Simulation summary

We ran r2SCAN on SnF₃ (R3̄) and found that its E_form is -2.58 eV per atom. When Sc₆F₁₁ (R3̄m) is calculated with r²SCAN+rVV10, the E_form is -3.23 eV per atom. We ran r2SCAN on SnIrSb (F4̄3m) and found that its E_form is -0.23 eV per atom. We ran PBE on AuAgLa₂ (Fm3̄m) and found that its E_form is -0.53 eV per atom.